Computed values

At the PW91 level, SrAl2Si2 in P-3m1 (under 1 GPa) shows a density of states within about 0.2 eV of the Fermi level of 0.129 states/eV per atom. According to PBE+SOC, BaAl4 in I4/mmm has a density of states within about 0.2 eV of the Fermi level of 0.265 states/eV per atom. At the DFT (PBEsol) level, sodium chromite in C2/m (under uniaxial strain of -1.5% in the [001] direction) shows a mean electron mass of 1.62 electron masses. According to DFT (PBE), Pt2GeSi in Pmc2_1 (under uniaxial strain of -1.5% in the [010] direction) has a longest distance from Ge to its first shell of neighbours of 3.001 Å and a mean transverse strain of 0.531 %. According to DFT (PBEsol), L12-ordered PtFe3 has a bulk modulus of 192 GPa. According to DFT (PBEsol), NaZnP in P63mc (on the lattice of NaSnP) has a lowest optical phonon at the zone centre (negative if imaginary) of -33.01 cm⁻¹. At the Stillinger-Weber (force field) level, CdHgSSe in R3m (under uniaxial strain of -0.5% in the [0001] direction) (remark: without LO-TO splitting) shows a top optical phonon of 345 cm⁻¹. According to DFT (PBE), YGaO3 in R-3c (same cell size and shape as YAlO3) (remark: doubtful) has a hole mass (harmonic mean over directions) of 1.562 m_e.